Formula, Space group, Case, Functional, Remark, Result
MoMn, "Cmmm, no. 65", uniaxial strain ε = -1% along [100], PW91, -, D(E) averaged from about 0.2 eV below to about 0.2 eV above EF 0.998 states/eV per atom; avg. Fermi velocity vF 4.304 10⁵ m/s; spin polarisation near the Fermi level 38.43 %; largest atomic spin magnetic moment 1.517 μ_B
L12 Pt3Ag, -, -, LAK, -, D(E) averaged from about 0.2 eV below to about 0.2 eV above EF 0.935 states/eV per atom; avg. Fermi velocity vF 4.086 10⁵ m/s
CuGaF4, R-3m, on the lattice of CuInF4, vdW-DF-cx, doubtful, D(E) averaged from about 0.2 eV below to about 0.2 eV above EF 0.319 states/eV per atom
CrNbSe4, -, ultrathin sheet, DFT-PBE, -, D(E) averaged from about 0.2 eV below to about 0.2 eV above EF 0.410 states/eV per atom; spin polarisation near the Fermi level 10.06 %; largest atomic spin magnetic moment 2.419 μ_B
Ni3Fe, "Fm-3m, no. 225", -, BLYP, doubtful, D(E) averaged from about 0.2 eV below to about 0.2 eV above EF 0.948 states/eV per atom; spin polarisation near the Fermi level -56.43 %
WRuP2Cl2, "P-6m2, no. 187", -, DFT (LDA), -, D(E) averaged from about 0.2 eV below to about 0.2 eV above EF 0.472 states/eV per atom
RuFe4, "Fmmm, no. 69", "+5.4% shear, axes [001] and [100]", vdW-DF-cx, -, D(E) averaged from about 0.2 eV below to about 0.2 eV above EF 0.954 states/eV per atom; spin polarisation near the Fermi level 15.33 %; largest atomic spin magnetic moment 2.401 μ_B
InBi3Te3, "R3m, no. 160", -, PBE+D3(BJ), "doubtful: the average over energy may be far from the value at the Fermi level itself, and can even change the other way", D(E) averaged from about 0.2 eV below to about 0.2 eV above EF 0.521 states/eV per atom
WTaSTe3, P3m1, at 6 GPa, r2SCAN+rVV10, -, D(E) averaged from about 0.2 eV below to about 0.2 eV above EF 0.826 states/eV per atom
Zr2S2SeTe, -, "sheet, on the lattice of Mo2S2SeTe", RPBE, -, D(E) averaged from about 0.2 eV below to about 0.2 eV above EF 0.765 states/eV per atom
Fe6CoNi, "Amm2, no. 38", -, SCAN, -, D(E) averaged from about 0.2 eV below to about 0.2 eV above EF 0.362 states/eV per atom; spin polarisation near the Fermi level -20.59 %; largest atomic spin magnetic moment 2.841 μ_B
Si2CGe, "P-4m2, no. 115", "+2% strain along [110], no Poisson relaxation", DFT-PBEsol, doubtful, D(E) averaged from about 0.2 eV below to about 0.2 eV above EF 0.100 states/eV per atom